triclinic LiAg2CuCl6 (space group No. 1) / r²SCAN / magnetization M: 0.00 μ_B/atom
tetragonal SrAm2Ti2O7 (space group No. 139) / r2SCAN+U / magnetization M: 0.00 μ_B/atom
tetragonal CaLa2Te2 (space group No. 127) / r2SCAN+rVV10 / magnetization M: 0.00 μ_B/atom
trigonal Ba3PaRu2O9 (space group No. 164) / r²SCAN / magnetization M: 0.20 μ_B/atom